r2SCAN gives interstitial Ni in 4H-SiC (P63mc) (4H polytype, charge +1, 1 unpaired electron) (remark: rough, as its electronic state depends on the k-points) an on-site force constant of Ni (softest direction) of 10.5 eV/Å², an on-site force constant of Ni (intermediate direction) of 13.0 eV/Å² and an on-site force constant of Ni (stiffest direction) of 20.7 eV/Å².